Calculated properties

We ran r²SCAN on Ca2CoFe2N3 in Pccn and found that its site magnetic moment (max.) is 2.22 μB, its Js is 0.00 T and its lowest energy among non-FM spin configurations, referenced to FM is -240 meV per magnetic atom.
When Sr2YBiO6 in Pn-3 is calculated with a fit to the RPA's screening (on r2SCAN's bands), the screening parameter is 1.36 Å⁻¹.
We ran r2SCAN+rVV10 on KSrSb in P4/nmm and found that its modulus of rigidity is 7 GPa and its E-modulus is 18 GPa.
When RuSi3 in P1 is calculated with r²SCAN, the average volume per atom is 15.6 Å3/atom.
We ran r2SCAN+U+rVV10 on BiMnF6 in P21 and found that its average volume per atom is 13.0 Å3/atom.
We ran r2SCAN+U on Mn2FeMoO6 in R3 (remark: the magnetic order is undecided) and found that its magnetic moment per atom is 0.60 μB per atom.
We ran r2SCAN+rVV10 on FePdSnGeS4 in Pc and found that its ΔEf is -0.41 eV/atom.
We ran r2SCAN+U on CaYTi2O6 in Pc and found that its computed Eg is 0.50 eV.
We ran r²SCAN on RbRaAs in Pnma and found that its bulk modulus is 19 GPa.
When K2Co2O3 in C2/m is calculated with r²SCAN, the density is 3.37 g/cm3, the ΔE vs. competing phases is 111 meV atom⁻¹ and the cohesive energy (E_coh) is 4.07 eV/atom.
We ran r2SCAN+rVV10 on GeTaSe4 in Pnnm and found that its site magnetic moment (max.) is 0.37 μB, its Js is 0.00 T, its absolute spin polarisation at the Fermi level is 0.00 % and its lowest energy among non-FM spin configurations, referenced to FM is -26 meV per magnetic atom.
When CsSr4YAs4 in P1 (NSP calculation) is calculated with r²SCAN, the computed Eg is 0.91 eV.
We ran r2SCAN+rVV10 on BiInTe2 in R-3m and found that its bulk modulus is 37 GPa.
We ran r2SCAN+U on Sc2GaTiO6 in P-31c and found that its average volume per atom is 12.8 Å3/atom.
When CuPI5 in P-42m is calculated with r2SCAN+rVV10, the average volume per atom is 40.3 Å3/atom.
We ran r²SCAN on ZnAl2Si2 in Pmma and found that its computed Eg is 0.00 eV.
When LaMg3N3 in P63/mmc is calculated with r2SCAN+rVV10, the density is 4.24 g/cm3, the ΔE vs. competing phases is 74 meV atom⁻¹ and the cohesive energy (E_coh) is 4.51 eV/atom.
When Co3Sn3As4 in P21/c is calculated with r2SCAN+rVV10, the ΔEf is -0.15 eV/atom.
We ran r²SCAN on SbAs in R-3m and found that its bulk modulus is 36 GPa.
When CaCd2Br6 in P-31m is calculated with r²SCAN, the bulk modulus is 34 GPa.
When Ti2Mn3Sb in P-3m1 is calculated with r²SCAN, the ΔE vs. competing phases is 75 meV atom⁻¹ and the electronic density of states at the Fermi level N(EF) is 0.68 per eV per atom.
We ran r²SCAN on a (321)-oriented Cr5Si3 surface in I4/mcm and found that its specific surface energy is 1.99 J/m^2.
We ran r2SCAN+U on CoCO3 in R-3c and found that its magnetic moment per atom is 0.00 μB per atom.
When LaFe5P3 in Pnma is calculated with r²SCAN, the magnetic moment per atom is 0.00 μB per atom.